We ran r2SCAN on SrCu4F12 in Im-3 and found that its elastic constant (C11) is 121 GPa, its elastic constant (C12) is 4.4 GPa and its elastic constant (C44) is 36.1 GPa.

When Fe3Sn2Ge in P6/mmm is calculated with r2SCAN, the absorption of a small sphere in water (400 to 700 nm) is 20 μm²/μm³ and the absorption of a small sphere in water (700 to 1350 nm) is 5.7 μm²/μm³.

When Cu4SnGe in Cmcm is calculated with r2SCAN, the width of hyperbolic range is 0.00 eV and the mean interband ε2 from 800 to 2500 nm is 53.

When CsOsHBr6 in P-1 is calculated with r²SCAN+rVV10 shifted to the HSE06 gap, the refractive index at long wavelengths is 2.23, the electronic permittivity is 4.96, the refractive index at 589 nm is 2.41, the birefringence at long wavelengths is 0.300, the birefringence at 589 nm is 0.650 and the onset of direct absorption at 1 per μm is 1.43 eV.

We ran r²SCAN+rVV10 on Cu2CdGeTe4 in I-42m and found that its hole mass (in the ab plane) is 0.49 m_e and its hole mass (along c) is 0.46 m_e.

We ran r2SCAN on La3Ga8Al3 in Immm and found that its states at the Fermi level is 0.27 per eV per atom.

We ran r2SCAN on Sr2Rh3AuSn4 in P-4m2 and found that its electrons per atom (filled shells, Rh 4d) is 8.6, its band centre from the Fermi level (filled shells, Rh 4d) is -2.19 eV, its electrons per atom (filled shells, Au 5d) is 9.7, its band centre from the Fermi level (filled shells, Au 5d) is -5.21 eV, its electrons per atom (filled shells, Sn 5s) is 1.5 and its band centre from the Fermi level (filled shells, Sn 5s) is -7.73 eV.

We ran r²SCAN + SOC on RbTlCeF6 in P42nm and found that its valence spin splitting is 31 meV and its conduction spin splitting is 0.00 meV.

When K2AgPuCl8 in P-1 is calculated with r²SCAN+U, the sizes of spin moments (with spin-orbit coupling, Ag) is 0.37 μB and the sizes of spin moments (with spin-orbit coupling, Pu) is 3.65 μB.

When FeCu2Zn in P4mm is calculated with r2SCAN, the magnetisation is 0.65 T and the spin polarisation at Fermi level is -22 %.

We ran r2SCAN on WRhP2 in P63/mmc and found that its unscreened plasma energy of free electrons is 4.35 eV, its least unscreened plasma energy over polarisations is 3.98 eV, its lowest plasmon is 22.38 eV, its interband onset is 0.72 eV, its sunlight absorbed by an opaque piece is 50 % and its daylight through a 10 nm film is 23 %.

We ran r²SCAN+U+rVV10 shifted to the HSE06 gap on Na2VBr4 in Cmmm and found that its refractive index at long wavelengths is 1.75, its electronic permittivity is 3.05, its refractive index at 589 nm is 1.78, its birefringence at long wavelengths is 0.031, its birefringence at 589 nm is 0.035 and its Abbe number is 36.

We ran r²SCAN+rVV10 on Tl3Bi2ScS6 in C2/m and found that its quadrupole coupling size (Sc) is 3.02 MHz and its highest NQR line (Sc) is 0.614 MHz.

When Ba2Pd4Ga3Si in P-4m2 is calculated with r2SCAN, the interband ε2 (0.5 eV) is 83, the interband ε2 (0.75 eV) is 53, the interband ε2 (1 eV) is 43, the interband ε2 (1.25 eV) is 30, the interband ε2 (1.5 eV) is 21 and the interband ε2 (2 eV) is 11.

We ran r2SCAN on Cu2UO2(AsO4)2 in C2/m and found that its sizes of spin moments (with spin-orbit coupling, Cu) is 0.69 μB.

When ScPdCuIn in F-43m is calculated with r2SCAN, the wavelength (dip in reflectance) is 440 nm and the reflectance (dip in reflectance) is 29 %.